DFT results

Formula  Method  Remark  Result
tetragonal CoPt(101)/B2 TmTl(111)  r²SCAN+rVV10  -  W_sep 3.37 J m-2; shortest interfacial contact distance 2.67 Å; contact potential difference Φ(film) − Φ(substrate) 2.11 eV
cubic sodium fluoride (100)/cubic calcium sulfide (100)  r²SCAN+rVV10  -  W_sep 0.364 J m-2; shortest interfacial contact distance 2.53 Å; interfacial dipole shift -1.23 eV
cubic zirconium carbide (100)/cubic calcium oxide (100), lattice match 2  r²SCAN+rVV10  this method failed a lab check: work of separation  W_sep 0.597 J m-2
Pnma Tl2BeF4(011) on P4mm BaTiO3(100)  r²SCAN+rVV10  -  W_sep 0.815 J m-2; shortest interfacial contact distance 2.00 Å; interfacial dipole shift -0.927 eV
cubic potassium magnesium fluoride (100)/tetragonal PZT 50/50 (110) [perovskite (100)]  r²SCAN+rVV10  -  W_sep 1.62 J m-2; shortest interfacial contact distance 2.10 Å; interfacial dipole shift -1.33 eV
hexagonal tungsten diboride (0001)/tetragonal Ta2Ni(101)  r²SCAN+rVV10  -  W_sep 5.16 J m-2; shortest interfacial contact distance 2.39 Å; contact potential difference Φ(film) − Φ(substrate) 0.445 eV
t-ZrO2(001)/t-HfO2(001), lattice match 2  r²SCAN+rVV10  -  W_sep 3.39 J m-2; shortest interfacial contact distance 2.36 Å; interfacial dipole shift -0.0992 eV
hexagonal YCu5(10-10)/hexagonal aluminum nitride (10-10), lattice match 2  r²SCAN+rVV10  this method failed a lab check: work of separation  W_sep 2.91 J m-2